Computed values

| crystal | symmetry | case | method | remark | mean atomic volume [Å3/atom] |
|---|---|---|---|---|---|
| monoclinic Cd<sub>4</sub>S<sub>4</sub>SeZn | #8 | -1.2% uniaxial strain along [010] | DFT (PBEsol) | - | 23.9 |
| Ti2MoN3 | Immm | - | PET-OMat-S (machine-learned potential) | - | 9.8 |
| tetragonal NbO<sub>6</sub>Pb<sub>2</sub>Zr | #99 | -1.2% biaxial strain in the (001) plane | DFT (PBEsol) | - | 13.8 |
| monoclinic Ga<sub>4</sub>SeTe<sub>5</sub> | #8 | at 4 GPa | rev-vdW-DF2 | - | 24.7 |
| trigonal MoS<sub>2</sub>Se<sub>2</sub>Sn | #156 | - | PBE+D3(BJ) | - | 20.8 |
| monoclinic Au<sub>3</sub>KS<sub>2</sub> | #12 | -2.25% biaxial strain in the (001) plane | PET-MAD-S 1.6+D3(BJ) (machine-learned potential) | doubtful: it relaxed to a cell whose proportions differ from the given one's by over 8% | 24.0 |
| orthorhombic AgCoSi<sub>2</sub> | #31 | - | DFT (PBE) | - | 14.3 |
| orthorhombic CdHgTe<sub>3</sub>Zn | #44 | +3% biaxial strain in the (001) plane | DFT (r2SCAN) | - | 33.6 |
| InGa3Te4 | P3m1 | +1% uniaxial strain along [1-100] | PBE+D3(BJ) | - | 31.2 |
| trigonal AsBGaN | #156 | - | rev-vdW-DF2 | - | 14.2 |
| monoclinic GeSi<sub>3</sub>Ti<sub>3</sub>Zr | #6 | +0.75% biaxial strain in the (010) plane | DFT (PBE) | - | 16.2 |
| Cu2MgSnS4 | I-4 | +3% biaxial strain in the (001) plane | PET-MAD-S 1.6 (machine-learned potential) | - | 21.0 |
| tetragonal MoO<sub>12</sub>W<sub>3</sub> | #75 | +1% uniaxial strain along [001] | DFT (PBE) | - | 13.9 |
| hexagonal CrS<sub>4</sub>V | #187 | - | DFT (LDA) | doubtful | 15.3 |
| orthorhombic MnRhSi | #62 | - | DFT (PBEsol) | - | 13.2 |
| tetragonal BiFeSnSr | #139 | - | MACE-MPA-0 (machine-learned potential) | - | 27.0 |